Relaxed structures from a DFT study of these cases:
- O on N's site with added H near the interface of Al2O3 on GaN(0001)
- O on N's site near the interface of Al2O3 on GaN(0001)

They can include metastable forms and reference structures, such as a clean host or a free molecule. Learned potentials proposed many of the starting structures, and made any amorphous part.

A periodic cell (Al52Ga75H5N74O80, charge +2), relaxed in r2SCAN:
286
Lattice="11.4785 0 0 -0.4415 11.47 0 -0.3313 -0.3754 23.6772" pbc="T T T"
N 7.858 5.503 0.042
N 0.793 10.094 0.044
N 8.738 2.464 0.115
N 2.524 4.012 0.086
N 10.951 4.792 0.137
N 6.539 0.179 0.234
N 0.336 1.694 0.197
N 4.747 6.27 0.176
N 6.962 8.561 0.155
N 3.903 9.371 0.191
N 1.681 7.067 0.261
N 10.042 7.839 0.3
N 9.154 10.897 0.292
Ga 5.159 1.489 0.666
Ga 2.158 2.2 0.697
Ga 7.353 3.743 0.668
Ga 4.313 4.472 0.747
Ga 2.544 10.633 0.741
Ga 8.298 0.739 0.849
Ga 10.472 3.012 0.766
Ga 1.223 5.248 0.801
Ga 9.571 6.011 0.8
Ga 6.556 6.758 0.766
Ga 3.481 7.581 0.811
Ga 0.339 8.365 0.829
Ga 5.668 9.835 0.821
Ga 10.965 11.343 0.796
Ga 8.681 9.092 0.883
N 5.185 1.446 2.666
N 2.113 2.207 2.68
N 10.504 2.975 2.727
N 7.401 3.734 2.677
N 4.311 4.495 2.721
N 6.536 6.794 2.732
N 2.541 10.63 2.713
N 10.955 11.382 2.745
N 8.289 0.698 2.782
N 1.229 5.269 2.76
N 9.613 6.02 2.759
N 3.439 7.572 2.756
N 0.354 8.339 2.772
N 8.726 9.098 2.811
N 5.65 9.863 2.764
Ga 3.436 0.941 3.334
Ga 5.648 3.216 3.319
Ga 2.556 3.976 3.341
Ga 4.769 6.284 3.337
Ga 6.509 0.192 3.359
Ga 0.355 1.701 3.352
Ga 8.727 2.489 3.364
Ga 10.934 4.751 3.367
Ga 7.84 5.503 3.351
Ga 1.676 7.06 3.37
Ga 10.057 7.81 3.379
Ga 6.958 8.576 3.393
Ga 3.872 9.368 3.36
Ga 0.796 10.121 3.395
Ga 9.181 10.891 3.391
N 6.519 0.188 5.318
N 3.424 0.941 5.31
N 0.352 1.694 5.325
N 8.749 2.472 5.333
N 5.655 3.222 5.29
N 2.55 3.987 5.338
N 7.855 5.516 5.313
N 4.77 6.303 5.299
N 1.668 7.051 5.346
N 10.065 7.807 5.339
N 6.971 8.595 5.342
N 3.867 9.363 5.324
N 9.189 10.885 5.348
N 10.942 4.746 5.353
N 0.785 10.109 5.35
Ga 5.189 1.45 5.941
Ga 7.416 3.738 5.944
Ga 4.348 4.513 5.883
Ga 1.225 5.27 5.855
Ga 6.543 6.804 5.931
Ga 3.446 7.573 5.927
Ga 5.64 9.875 5.942
Ga 11.39 -0.084 5.987
Ga 8.29 0.682 5.951
Ga 2.104 2.194 5.96
Ga 10.513 2.953 5.974
Ga 9.608 6.03 5.952
Ga 0.338 8.329 5.97
Ga 8.748 9.095 5.96
Ga 2.546 10.631 5.965
N 4.345 4.539 7.831
N 8.295 0.669 7.912
N 5.165 1.456 7.902
N 7.427 3.739 7.904
O 1.217 5.276 7.937
N 9.625 6.017 7.914
N 6.562 6.822 7.882
N 3.428 7.564 7.887
N 0.344 8.3 7.934
N 8.774 9.087 7.916
N 5.636 9.883 7.896
N 2.527 10.633 7.928
N -0.071 -0.093 7.957
N 2.092 2.232 7.955
N 10.542 2.946 7.956
Ga 2.64 3.993 8.443
Ga 6.512 0.203 8.545
Ga 8.737 2.439 8.544
Ga 5.649 3.234 8.493
Ga 4.8 6.321 8.47
Ga 6.985 8.625 8.504
Ga 3.876 9.37 8.516
Ga 3.418 0.933 8.576
Ga 0.358 1.656 8.65
Ga 10.824 4.719 8.61
Ga 7.842 5.53 8.556
Ga 1.7 7.138 8.591
Ga 10.06 7.789 8.588
Ga 0.784 10.083 8.608
Ga 9.188 10.873 8.568
N 5.632 3.251 10.424
N 2.688 4.201 10.384
N 4.825 6.357 10.391
N 6.987 8.677 10.437
N 6.481 0.252 10.491
N 8.752 2.441 10.483
N 7.82 5.528 10.521
N 1.7 7.02 10.54
N 10.067 7.736 10.54
N 3.872 9.345 10.455
N 9.182 10.857 10.514
N 3.401 0.884 10.552
H 2.647 3.215 10.609
N 10.888 4.722 10.555
N 0.792 9.991 10.579
N 0.307 1.564 10.673
Ga 1.198 5.238 11.032
Ga 7.406 3.71 11.052
Ga 4.492 4.627 11.075
Ga 6.541 6.896 11.075
Ga 3.509 7.571 11.082
Ga 8.756 9.085 11.099
Ga 5.638 9.929 11.069
Ga 8.269 0.658 11.185
Ga 5.164 1.516 11.177
Ga 10.469 2.908 11.188
Ga 2.556 10.501 11.198
Ga 9.525 6.02 11.301
Ga 0.326 8.214 11.267
Ga -0.589 11.164 11.318
Ga 1.986 1.627 11.524
H 8.31 0.588 12.716
O 1.118 5.022 12.844
O 6.572 7.418 12.834
O 4.808 1.889 12.946
O 7.309 3.355 12.866
O 4.777 4.773 12.921
O 3.871 7.516 12.879
O 9.073 8.956 12.921
O 5.28 10.042 12.867
O 2.506 10.901 13.05
O 1.844 2.46 13.101
O 10.392 3.016 13.099
O 9.028 6.134 13.141
O -0.265 10.695 13.112
O 0.232 7.834 13.153
Al 8.125 7.683 13.685
Al 5.6 3.282 13.759
Al 5.273 8.436 13.818
Al 8.702 2.913 13.914
Al 0.474 3.635 13.851
Al 4.047 6.084 13.918
Al 0.86 6.385 13.961
Al 4.13 10.987 13.953
Al 10.548 9.18 14.107
Al 1.112 11.105 14.352
Al 2.83 2.396 14.62
O 8.661 1.332 14.75
O -0.27 5.222 14.833
O 2.451 6.184 14.756
Al 9.341 5.753 14.934
O 6.952 8.659 14.854
O 5.557 0.495 15.038
O 4.132 3.579 14.999
O 4.214 9.475 14.96
O 5.078 6.9 15.057
O 9.647 7.64 15.097
O 3.077 0.703 15.194
O 0.429 0.774 15.211
O 6.677 2.987 15.22
O 8.978 4.038 15.19
O 0.696 9.58 15.232
O 9.434 10.256 15.225
Al 10.145 0.511 15.393
O 1.355 3.146 15.382
Al 7.045 1.187 15.62
O 7.523 5.969 15.639
Al 7.948 9.665 15.958
Al 6.496 7.346 16.133
Al 7.458 4.246 16.295
Al 4.534 0.847 16.533
Al 2.448 6.514 16.502
O 7.267 11.124 16.587
Al 0.61 1.998 16.677
Al 4.342 3.97 16.737
Al -0.143 5.116 16.659
Al 4.075 9.191 16.659
O 10.314 1.493 16.842
O 0.745 6.593 16.82
O 2.614 8.229 16.84
O 9.734 5.848 16.948
Al 0.964 9.031 16.897
Al 9.602 7.629 17.047
O 7.954 8.284 17.079
O 6.16 1.472 17.231
O 3.798 2.368 17.266
O 5.326 8.082 17.349
O 5.918 4.542 17.362
O 3.209 5.213 17.405
O 10.743 8.923 17.44
O 0.03 3.602 17.518
O 3.991 10.77 17.479
O 8.5 3.849 17.774
Al 7.144 0.389 18.112
O 1.515 1.404 18.128
Al 9.533 2.479 18.051
O 1.542 9.842 18.465
Al 9.05 5.381 18.71
O 8.49 1.21 18.787
Al 3.28 2.323 18.966
O 9.679 7.226 19
Al 5.066 7.694 19.065
Al 10.27 9.338 19.123
Al 1.537 -0.026 19.204
Al 5.881 4.651 19.202
O 5.906 10.809 19.273
O -0.63 11.046 19.308
Al 0.307 3.497 19.4
O 2.132 3.688 19.361
O 10.7 4.982 19.446
Al 2.919 5.332 19.384
O 4.636 6.024 19.409
O 1.654 6.651 19.437
O 3.74 8.824 19.439
O 8.678 10.142 19.362
Al 4.095 10.661 19.384
O 10.564 2.222 19.501
O 3.39 0.607 19.603
Al 9.867 0.524 19.697
O 4.797 3.278 19.657
O 7.524 5.218 19.709
Al 1.936 8.453 19.657
Al -0.212 6.684 19.833
O 6.494 8.104 19.94
Al 7.113 9.696 19.877
O 0.1 8.513 20.084
O 1.579 -0.282 21.14
O 6.726 2.094 21.344
O 0.529 3.642 21.319
O 3.035 5.154 21.307
O 3.973 10.63 21.337
O 9.327 0.643 21.426
Al 5.232 2.944 21.546
O 5.794 4.777 21.529
O 2.03 8.646 21.478
O 3.4 2.295 21.556
O 8.958 3.867 21.586
Al 7.594 5.138 21.648
O 10.775 6.327 21.569
O 7.24 9.765 21.646
Al 3.158 0.465 21.68
O 8.015 6.926 21.732
O 4.826 7.647 21.75
O 10.023 9.272 21.751
Al 0.47 9.596 21.771
Al 8.341 2.142 21.901
Al 2.23 3.654 21.867
Al 10.6 4.529 21.931
Al 6.627 8.076 21.89
Al 4.472 5.904 21.989
Al 3.658 9.007 22.01
Al 8.762 10.488 22.148
Al 9.62 7.536 22.15
H 6.244 -0.226 22.889
H -0.018 1.297 22.852
H 1.346 6.715 22.917
N 3.089 0.518 23.657
N 5.259 2.87 23.654

A periodic cell (Al52Ga75H5N74O80, charge +2), relaxed in r2SCAN:
286
Lattice="11.4785 0 0 -0.4415 11.47 0 -0.3313 -0.3754 23.6772" pbc="T T T"
N 7.85 5.489 0.037
N 0.789 10.079 0.042
N 8.733 2.451 0.112
N 2.521 3.996 0.069
N 10.945 4.776 0.117
N 6.534 0.166 0.232
N 0.331 1.679 0.191
N 4.744 6.257 0.169
N 6.954 8.549 0.15
N 3.898 9.359 0.186
N 1.678 7.053 0.255
N 10.035 7.826 0.3
N 9.149 10.887 0.285
Ga 5.154 1.476 0.66
Ga 2.154 2.187 0.684
Ga 7.346 3.729 0.661
Ga 4.306 4.459 0.734
Ga 2.539 10.62 0.733
Ga 8.293 0.726 0.843
Ga 10.468 2.999 0.755
Ga 1.217 5.228 0.777
Ga 9.565 5.99 0.782
Ga 6.55 6.744 0.76
Ga 3.48 7.568 0.8
Ga 0.335 8.349 0.821
Ga 5.662 9.823 0.816
Ga 10.96 11.328 0.789
Ga 8.671 9.084 0.871
N 5.179 1.431 2.664
N 2.107 2.189 2.671
N 10.497 2.958 2.72
N 7.389 3.716 2.671
N 4.302 4.482 2.71
N 1.222 5.243 2.735
N 9.601 5.994 2.74
N 6.526 6.78 2.728
N 3.439 7.557 2.747
N 2.533 10.612 2.711
N 10.95 11.363 2.743
N 8.284 0.682 2.778
N 0.346 8.314 2.772
N 8.71 9.089 2.799
N 5.641 9.848 2.761
Ga 3.429 0.925 3.327
Ga 0.35 1.685 3.343
Ga 5.636 3.204 3.314
Ga 2.55 3.958 3.329
Ga 7.827 5.484 3.339
Ga 4.762 6.264 3.337
Ga 1.682 7.024 3.336
Ga 10.03 7.785 3.338
Ga 6.504 0.177 3.354
Ga 8.719 2.474 3.354
Ga 10.93 4.735 3.353
Ga 6.947 8.561 3.39
Ga 3.866 9.352 3.355
Ga 0.791 10.102 3.382
Ga 9.174 10.876 3.385
N 6.519 0.172 5.315
N 3.418 0.92 5.305
N 0.347 1.673 5.32
N 8.737 2.457 5.323
N 5.636 3.213 5.286
N 2.542 3.963 5.323
N 10.938 4.734 5.343
N 7.834 5.498 5.301
N 4.757 6.282 5.304
N 1.683 7.001 5.31
N 10.021 7.775 5.295
N 6.959 8.58 5.343
N 3.859 9.349 5.324
N 0.775 10.063 5.358
N 9.19 10.868 5.35
Ga 0.316 8.24 5.822
Ga 5.188 1.437 5.927
Ga 7.399 3.722 5.934
Ga 4.323 4.494 5.904
Ga 1.225 5.232 5.863
Ga 9.584 6.002 5.936
Ga 6.528 6.787 5.933
Ga 3.441 7.56 5.923
Ga 5.633 9.864 5.945
Ga 8.289 0.668 5.952
Ga 2.102 2.18 5.958
Ga 10.501 2.941 5.953
Ga 8.736 9.08 5.953
Ga 2.536 10.614 5.954
Ga 10.952 11.365 5.975
N 0.251 8.068 7.81
N 8.311 0.658 7.913
N 5.2 1.462 7.882
N 2.091 2.213 7.935
N 10.517 2.963 7.926
N 7.411 3.73 7.891
N 4.304 4.525 7.858
N 9.579 5.985 7.897
N 6.539 6.815 7.885
N 3.417 7.577 7.886
H 0.259 9.08 7.876
N 8.771 9.086 7.916
N 5.63 9.882 7.9
N 2.565 10.662 7.927
N -0.061 -0.079 7.963
O 1.215 5.267 7.953
Ga 8.723 2.441 8.542
Ga 5.645 3.241 8.499
Ga 4.776 6.308 8.488
Ga 6.972 8.619 8.512
Ga 6.525 0.2 8.553
Ga 3.483 0.986 8.587
Ga 0.331 1.728 8.646
Ga 2.629 3.94 8.562
Ga 10.81 4.726 8.609
Ga 7.808 5.51 8.558
Ga 1.72 7.103 8.601
Ga 9.965 7.727 8.602
Ga 3.882 9.37 8.552
Ga 9.194 10.869 8.6
Ga 0.934 10.529 8.845
N 5.628 3.262 10.42
N 4.781 6.329 10.405
N 6.992 8.672 10.442
N 6.49 0.255 10.496
N 3.398 0.931 10.538
N 8.743 2.458 10.474
N 2.594 3.993 10.489
N 10.879 4.751 10.542
N 7.814 5.536 10.517
N 1.692 7.039 10.534
N 10.065 7.754 10.534
N 3.854 9.382 10.483
N 9.225 10.89 10.539
N 0.345 1.643 10.633
N 0.815 10.052 10.649
Ga 1.22 5.224 11.016
Ga 7.391 3.723 11.056
Ga 4.388 4.568 11.078
Ga 6.514 6.877 11.081
Ga 3.503 7.595 11.099
Ga 8.766 9.116 11.114
Ga 5.645 9.93 11.073
Ga 8.276 0.677 11.188
Ga 5.16 1.529 11.175
Ga 2.126 2.221 11.222
Ga 10.467 2.932 11.168
Ga 9.524 6.026 11.302
Ga 0.324 8.234 11.267
Ga 2.587 10.621 11.279
Ga -0.101 -0.17 11.379
H 8.317 0.613 12.718
O 1.092 5.053 12.829
O 6.596 7.401 12.835
O 4.79 1.942 12.934
O 7.314 3.366 12.867
O 4.778 4.784 12.907
O 3.888 7.518 12.887
O 9.088 8.966 12.927
O 5.33 10.014 12.877
O 1.839 2.479 13.039
O 10.392 3.021 13.081
O 9.045 6.135 13.138
O 0.237 7.86 13.145
O -0.246 10.725 13.13
O 2.564 10.833 13.123
Al 8.15 7.681 13.687
Al 5.602 3.307 13.754
Al 0.505 3.618 13.81
Al 5.308 8.4 13.823
Al 8.713 2.913 13.905
Al 4.045 6.074 13.918
Al 0.849 6.397 13.956
Al 4.177 10.914 13.967
Al 10.567 9.208 14.113
Al 1.14 11.134 14.366
Al 2.841 2.402 14.532
O 8.659 1.333 14.748
O 2.447 6.194 14.747
O -0.27 5.234 14.832
Al 9.353 5.743 14.935
O 6.971 8.638 14.854
O 5.543 0.5 15.018
O 4.127 3.596 14.988
O 4.273 9.438 14.983
O 5.093 6.871 15.058
O 9.65 7.639 15.098
O 3.054 0.74 15.214
O 0.429 0.778 15.224
O 6.67 2.988 15.216
O 8.978 4.032 15.187
O 0.7 9.591 15.236
O 9.438 10.264 15.231
O 1.368 3.145 15.348
Al 10.15 0.522 15.398
Al 7.035 1.187 15.605
O 7.539 5.963 15.65
Al 7.955 9.659 15.956
Al 6.505 7.333 16.139
Al 7.455 4.241 16.288
Al 4.508 0.86 16.514
Al 2.453 6.523 16.491
Al -0.121 5.132 16.648
O 7.251 11.112 16.571
Al 0.63 2.018 16.659
Al 4.328 3.973 16.725
Al 4.09 9.185 16.677
O 10.318 1.527 16.832
O 0.746 6.63 16.803
O 2.627 8.233 16.84
Al 0.962 9.01 16.89
O 9.748 5.841 16.956
Al 9.604 7.623 17.043
O 7.959 8.283 17.086
O 6.152 1.468 17.215
O 3.8 2.378 17.275
O 5.908 4.541 17.355
O 3.197 5.218 17.403
O 5.335 8.066 17.357
O 10.74 8.919 17.439
O 0.084 3.629 17.513
O 3.988 10.776 17.471
O 8.493 3.846 17.772
Al 9.504 2.464 18.048
Al 7.125 0.377 18.094
O 1.511 1.415 18.136
O 1.538 9.834 18.462
Al 9.052 5.374 18.708
O 8.477 1.188 18.775
Al 3.28 2.318 18.967
O 9.679 7.218 19.005
Al 5.066 7.681 19.07
Al 10.27 9.333 19.118
Al 1.534 -0.029 19.194
Al 5.879 4.639 19.19
O 5.901 10.798 19.265
O -0.633 11.044 19.3
Al 0.309 3.483 19.382
O 2.139 3.683 19.38
Al 2.912 5.331 19.378
O 4.633 6.013 19.412
O 1.645 6.646 19.432
O 3.739 8.816 19.432
O 8.68 10.133 19.372
Al 4.09 10.656 19.376
O 10.547 2.222 19.486
O 10.692 4.967 19.466
O 3.386 0.599 19.602
Al 9.861 0.517 19.689
O 4.805 3.265 19.661
O 7.518 5.212 19.705
Al 1.932 8.449 19.651
Al -0.217 6.677 19.835
O 6.494 8.096 19.942
Al 7.11 9.69 19.873
O 0.096 8.511 20.086
O 1.574 -0.292 21.137
O 6.722 2.073 21.346
O 0.523 3.617 21.311
O 3.025 5.153 21.306
O 3.972 10.621 21.333
O 9.327 0.637 21.42
Al 5.231 2.932 21.537
O 5.791 4.764 21.532
O 2.028 8.636 21.474
O 3.401 2.283 21.552
O 8.946 3.855 21.579
Al 7.587 5.128 21.64
O 10.777 6.322 21.572
O 7.233 9.759 21.644
Al 3.155 0.454 21.67
O 8.012 6.916 21.732
O 4.823 7.638 21.745
Al 2.227 3.642 21.844
O 10.019 9.262 21.755
Al 0.467 9.585 21.764
Al 8.337 2.131 21.896
Al 10.594 4.515 21.902
Al 6.623 8.067 21.884
Al 4.469 5.893 21.98
Al 3.656 8.998 22.003
Al 9.616 7.527 22.147
Al 8.758 10.48 22.139
H -0.024 1.281 22.847
H 6.239 -0.239 22.887
H 1.343 6.707 22.911
N 3.085 0.504 23.652
N 5.254 2.856 23.651

A periodic cell (Al52Ga75H5N74O80, charge +2), relaxed in r2SCAN:
286
Lattice="11.4785 0 0 -0.4415 11.47 0 -0.3313 -0.3754 23.6772" pbc="T T T"
N 7.852 5.498 0.045
N 0.79 10.087 0.044
N 8.732 2.459 0.116
N 2.519 4.007 0.083
N 10.946 4.786 0.134
N 6.531 0.172 0.236
N 0.33 1.688 0.194
N 4.742 6.265 0.178
N 6.955 8.555 0.158
N 3.898 9.363 0.195
N 1.677 7.061 0.263
N 10.037 7.833 0.301
N 9.149 10.892 0.289
Ga 5.153 1.485 0.668
Ga 2.152 2.195 0.693
Ga 7.346 3.738 0.671
Ga 4.307 4.467 0.746
Ga 2.539 10.627 0.742
Ga 8.291 0.732 0.847
Ga 10.466 3.006 0.764
Ga 1.218 5.241 0.8
Ga 9.565 6.005 0.799
Ga 6.549 6.751 0.771
Ga 3.475 7.574 0.818
Ga 0.335 8.358 0.831
Ga 5.662 9.829 0.825
Ga 10.961 11.337 0.793
Ga 8.675 9.088 0.882
N 5.176 1.442 2.668
N 2.103 2.2 2.675
N 10.492 2.969 2.725
N 7.386 3.729 2.68
N 4.3 4.491 2.721
N 6.521 6.788 2.739
N 2.533 10.621 2.714
N 10.945 11.374 2.741
N 8.278 0.691 2.78
N 1.219 5.262 2.759
N 9.6 6.014 2.759
N 3.429 7.563 2.766
N 0.345 8.33 2.776
N 8.713 9.092 2.81
N 5.639 9.855 2.768
Ga 3.425 0.935 3.333
Ga 0.345 1.694 3.346
Ga 5.633 3.213 3.325
Ga 2.546 3.968 3.34
Ga 6.498 0.186 3.359
Ga 8.714 2.482 3.36
Ga 10.923 4.745 3.364
Ga 7.827 5.497 3.353
Ga 4.756 6.273 3.35
Ga 1.665 7.05 3.377
Ga 10.045 7.804 3.376
Ga 6.947 8.57 3.398
Ga 3.862 9.36 3.365
Ga 0.787 10.115 3.391
Ga 9.17 10.884 3.388
N 6.506 0.182 5.318
N 3.413 0.932 5.305
N 0.337 1.686 5.316
N 8.727 2.466 5.327
N 5.631 3.223 5.299
N 2.535 3.974 5.331
N 10.926 4.74 5.349
N 7.836 5.512 5.318
N 4.75 6.289 5.319
N 10.046 7.803 5.336
N 6.955 8.586 5.35
N 3.856 9.353 5.331
N 0.773 10.102 5.345
N 9.174 10.877 5.345
N 1.653 7.038 5.361
Ga 8.277 0.675 5.949
Ga 5.175 1.445 5.939
Ga 7.395 3.732 5.942
Ga 4.314 4.5 5.914
Ga 1.211 5.246 5.862
Ga 9.593 6.026 5.946
Ga 6.525 6.797 5.941
Ga 3.432 7.567 5.934
Ga 5.629 9.872 5.946
Ga 11.376 -0.092 5.981
Ga 2.089 2.185 5.959
Ga 10.493 2.943 5.958
Ga 0.318 8.326 5.961
Ga 8.731 9.091 5.964
Ga 2.531 10.627 5.961
N -0.086 -0.109 7.946
N 8.282 0.659 7.91
N 5.156 1.454 7.895
N 2.073 2.201 7.932
N 10.512 2.935 7.928
N 7.402 3.735 7.904
N 4.293 4.526 7.876
O 1.196 5.24 7.939
N 9.603 6.018 7.908
N 6.533 6.816 7.901
N 3.407 7.562 7.913
N 0.319 8.296 7.925
N 8.752 9.084 7.925
N 5.624 9.884 7.904
N 2.514 10.623 7.923
Ga 6.5 0.212 8.546
Ga 8.716 2.432 8.535
Ga 5.626 3.23 8.504
Ga 7.826 5.521 8.546
Ga 4.77 6.307 8.484
Ga 1.659 7.098 8.518
Ga 6.968 8.623 8.517
Ga 3.861 9.379 8.511
Ga 3.413 0.921 8.578
Ga 0.331 1.648 8.63
Ga 2.613 3.92 8.552
Ga 10.79 4.7 8.588
Ga 10.038 7.787 8.589
Ga 0.774 10.076 8.608
Ga 9.181 10.872 8.576
N 5.603 3.272 10.432
N 4.812 6.328 10.423
N 6.487 0.307 10.502
N 3.386 0.925 10.534
N 8.72 2.438 10.472
N 2.577 3.984 10.487
N 10.803 4.684 10.532
N 7.826 5.509 10.513
N 1.458 6.907 10.457
N 10.039 7.739 10.542
N 6.973 8.677 10.46
N 3.888 9.466 10.459
N 9.211 10.88 10.525
N 0.331 1.617 10.622
N 0.798 9.991 10.575
H 2.385 6.871 10.867
Ga 1.108 5.08 11.009
Ga 7.378 3.701 11.051
Ga 4.36 4.563 11.098
Ga 6.605 6.851 11.094
Ga 8.764 9.114 11.112
Ga 5.701 10.018 11.095
Ga 8.285 0.675 11.189
Ga 5.118 1.544 11.184
Ga 2.105 2.192 11.2
Ga 10.44 2.872 11.168
Ga 4.008 7.808 11.212
Ga 2.512 10.625 11.224
Ga 9.525 6.009 11.302
Ga 0.27 8.255 11.292
Ga -0.52 11.255 11.31
H 8.304 0.584 12.72
O 1.089 5.028 12.83
O 6.591 7.395 12.85
O 7.308 3.352 12.867
O 4.796 4.814 12.909
O 9.081 8.955 12.93
O 5.307 10.005 12.889
O 4.721 1.994 12.952
O 1.834 2.459 13.016
O 3.886 7.545 12.962
O 10.392 3.001 13.085
O 9.041 6.121 13.142
O -0.248 10.693 13.093
O 2.545 10.804 13.086
O 0.235 7.834 13.153
Al 8.158 7.668 13.702
Al 5.613 3.325 13.762
Al 0.516 3.58 13.815
Al 8.716 2.906 13.906
Al 5.337 8.425 13.895
Al 4.061 6.059 13.963
Al 0.848 6.372 13.959
Al 4.129 10.927 13.989
Al 10.566 9.2 14.108
Al 1.13 11.112 14.322
Al 2.901 2.384 14.467
O 8.669 1.327 14.747
O -0.262 5.213 14.841
O 2.449 6.191 14.751
Al 9.359 5.734 14.943
O 6.978 8.637 14.871
O 5.567 0.501 14.999
O 4.138 3.632 14.983
O 4.276 9.454 15.013
O 5.103 6.878 15.091
O 9.649 7.632 15.099
O 3.106 0.709 15.16
O 0.447 0.765 15.197
O 6.675 2.986 15.219
O 8.978 4.025 15.188
O 0.701 9.584 15.224
O 9.446 10.261 15.227
O 1.417 3.115 15.329
Al 10.167 0.518 15.385
Al 7.051 1.18 15.603
O 7.541 5.959 15.654
Al 7.973 9.658 15.968
Al 6.522 7.33 16.173
Al 7.46 4.235 16.296
Al 4.534 0.857 16.509
Al 2.449 6.524 16.499
Al 0.662 2.01 16.64
O 7.262 11.107 16.576
Al 4.332 3.977 16.727
Al -0.12 5.128 16.657
Al 4.091 9.189 16.707
O 10.346 1.522 16.817
O 0.742 6.629 16.805
O 2.626 8.234 16.842
Al 0.964 9.021 16.885
O 9.748 5.835 16.95
Al 9.616 7.616 17.054
O 7.969 8.277 17.093
O 6.169 1.465 17.211
O 3.815 2.372 17.26
O 5.914 4.54 17.36
O 3.201 5.22 17.404
O 5.344 8.073 17.375
O 10.742 8.925 17.437
O 0.099 3.618 17.5
O 3.997 10.787 17.482
O 8.506 3.839 17.772
Al 9.534 2.463 18.034
Al 7.142 0.378 18.098
O 1.536 1.404 18.118
O 1.541 9.838 18.459
Al 9.057 5.368 18.71
O 8.499 1.191 18.763
Al 3.283 2.316 18.953
O 9.685 7.215 18.997
Al 5.069 7.686 19.088
Al 10.278 9.342 19.119
Al 1.544 -0.026 19.195
Al 5.882 4.641 19.198
O 5.912 10.807 19.273
O -0.625 11.051 19.299
Al 0.319 3.492 19.382
O 2.144 3.682 19.371
O 10.709 4.973 19.44
Al 2.918 5.33 19.385
O 4.636 6.015 19.413
O 1.654 6.649 19.432
O 3.743 8.827 19.429
O 8.685 10.136 19.371
Al 4.101 10.667 19.39
O 10.567 2.223 19.481
O 3.393 0.606 19.61
Al 9.872 0.524 19.693
O 4.803 3.268 19.659
O 7.525 5.211 19.707
Al 1.935 8.454 19.652
Al -0.211 6.678 19.833
Al 7.118 9.694 19.881
O 6.5 8.102 19.951
O 0.1 8.512 20.083
O 1.579 -0.288 21.137
O 6.725 2.086 21.345
O 0.527 3.632 21.314
O 3.03 5.154 21.309
O 3.975 10.625 21.34
O 9.329 0.644 21.421
Al 5.23 2.939 21.544
O 5.793 4.772 21.533
O 2.031 8.641 21.475
O 3.402 2.291 21.563
O 8.955 3.861 21.585
Al 7.592 5.133 21.649
O 10.774 6.321 21.567
Al 3.157 0.462 21.679
O 8.014 6.921 21.735
O 4.823 7.643 21.746
O 7.24 9.764 21.651
O 10.024 9.268 21.754
Al 0.471 9.591 21.771
Al 8.338 2.138 21.903
Al 2.229 3.648 21.861
Al 10.6 4.52 21.926
Al 6.627 8.073 21.894
Al 4.47 5.899 21.991
Al 3.656 9.003 22.015
Al 8.764 10.486 22.146
Al 9.62 7.531 22.15
H -0.024 1.293 22.849
H 6.235 -0.234 22.891
H 1.345 6.71 22.919
N 3.084 0.511 23.657
N 5.254 2.865 23.656
